MgPtZn2 (I4/mmm) by DFT-r2SCAN => 450 nm reflectance 56 %, 550 nm reflectance 57 %, 633 nm reflectance 57 %, 650 nm reflectance 55 %
Rb2NaCuCl6 (Fm-3m) by r2SCAN+rVV10 => maximum integrated spin magnetization within an atomic sphere 0.83 μ_B
Cs3Tm3NpS8 (R-3m) by r2SCAN+rVV10 => me* (∥ ab) 2.9 m_0
HgCrF5 (C2/c) by r2SCAN+U shifted to the HSE06 gap => long-wavelength index of refraction 1.62, ε∞ 2.62, refractive index at a wavelength of 589 nm 1.64, birefringence in the long-wavelength limit 0.068, birefringence value (Δn) at λ = 589 nm 0.075, Abbe coefficient 42